Crystal	Space group	Theory	Result
CrTaF7 (chromium tantalum fluoride)	Imma	r2SCAN+rVV10	ΔE_f -3.21 eV per atom
Mg3CrN4 (magnesium chromium nitride)	I-42m	r2SCAN meta-GGA	theoretical density 3.13 g/cm^3; E_compound − E_competing phases 40 meV per atom; cohesion energy 4.31 eV per atom
CoMnVO4 (cobalt manganese vanadium oxide)	Cm	r2SCAN+U	largest atomic magnetic moment 3.52 μ_B; magnetisation μ_0M 0.93 T; modulus of the electron spin polarization P(E_F) 100 %; magnetic energy difference ΔE = E_other − E_FM (lowest-energy other order) -25 meV per magnetic atom
NaCaY2F9 (sodium calcium yttrium fluoride)	I4/mmm	r2SCAN0	ΔE_f -4.29 eV per atom
KI	P-6m2	r2SCAN meta-GGA	total magnetic moment per atom 0.00 μB/atom
Li2Fe5S8 (lithium iron sulfide)	P1	r2SCAN meta-GGA	largest atomic magnetic moment 3.41 μ_B; magnetic energy difference ΔE = E_other − E_FM (lowest-energy other order) -451 meV per magnetic atom
Sr2NiRuO6 (strontium nickel ruthenium oxide)	Fm-3m	r2SCAN+U	total magnetic moment per atom 0.40 μB/atom
ZnBe3Se4 (zinc beryllium selenide)	Pmn2_1	HSE06 hybrid DFT	theoretical E_g (direct) 3.99 eV